Within ωB97M-V/SMD//B3LYP-D4, the second intermediate in the aqueous cleavage of the Si-Ge bond of SiF3-Ge(GeH3)3 (a cluster model of SiGe) by OH⁻ (3 further explicit waters, etchant at 1 mol/L, associative path; at this point: with the bond broken and a new group on the center) is found to have an intrinsic atomic orbital charge on the central Si of 2.11 e, an intrinsic atomic orbital charge on the leaving Ge of -0.43 e and a Si-O Wiberg bond order (new bond) of 0.87. Within ωB97M-V/SMD//B3LYP-D4, the third transition state (TS3) in the aqueous cleavage of the Si-Si bond of SiH(SiH3)(OH)-SiH3, a cluster model of silicon, by NH2O⁻ (3 further explicit waters, etchant at 1 mol/L, associative path; at this point: H transfer) is found to have an intrinsic atomic orbital charge on the central Si of 1.20 e and an intrinsic atomic orbital charge on the leaving Si of -0.06 e. Within ωB97M-V/SMD//B3LYP-D4, the second intermediate in the aqueous cleavage of the Si-Si bond of SiF3-Si(SiH3)(GeH3)2 (a cluster model of SiGe) by OH⁻ (3 further explicit waters, etchant at 1 mol/L, associative path; at this point: with the bond broken and a new group on the center) is found to have an intrinsic atomic orbital charge on the central Si of 2.12 e, an intrinsic atomic orbital charge on the leaving Si of -0.43 e and a Si-O Wiberg bond order (new bond) of 0.87. Within ωB97M-V/SMD//B3LYP-D4, the second intermediate in the aqueous cleavage of the Si-Si bond of SiH3-SiH3 (a cluster model of silicon) by F⁻ (2 further explicit waters, etchant at 1 mol/L, associative path; at this point: with the bond broken and a new group on the center) is found to have an intrinsic atomic orbital charge on the central Si of 1.08 e, an intrinsic atomic orbital charge on the leaving Si of -0.31 e and a Si-F Wiberg bond order (new bond) of 0.60. the third intermediate in the aqueous cleavage of the Si-Si bond of SiH2F-SiH3 (a cluster model of silicon) by NH2O⁻ (3 further explicit waters, etchant at 1 mol/L, associative path; at this point: with the bond broken and a new group on the center) was studied in ωB97M-V/SMD//B3LYP-D4, where its intrinsic atomic orbital charge on the central Si equals 1.41 e and its intrinsic atomic orbital charge on the leaving Si equals -0.29 e. Within ωB97M-V/SMD//B3LYP-D4, TS3 of aqueous Si-Ge bond cleavage in Si(OH)3-GeH3 (a SiGe cluster model) by HF with H3O⁺ (3 further explicit waters, etchant at 1 mol/L, its parts already together, associative path; at this point: 2 H transfers) is found to have an intrinsic atomic orbital charge on the central Si of 2.01 e and an intrinsic atomic orbital charge on the leaving Ge of -0.19 e. the second intermediate in the aqueous cleavage of the Si-Si bond of SiH2(NH2)-SiH3 (a cluster model of silicon-rich nitride) by water (3 further explicit waters, in pure water, associative path; at this point: with the bond broken and a new group on the center) was studied in ωB97M-V/SMD//B3LYP-D4, where its intrinsic atomic orbital charge on the central Si equals 1.33 e, its intrinsic atomic orbital charge on the leaving Si equals -0.22 e and its Si-O Wiberg bond order (new bond) equals 0.86.